When Zr5Rh6In [Immm] is calculated with r2SCAN meta-GGA, the imaginary part of the interband dielectric function at 0.5 eV is 95, the imaginary part of the interband dielectric function at 0.75 eV is 45, the imaginary part of the interband dielectric function at 1 eV is 30, the imaginary part of the interband dielectric function at 1.25 eV is 25, the imaginary part of the interband dielectric function at 1.5 eV is 19 and the imaginary part of the interband dielectric function at 2 eV is 14.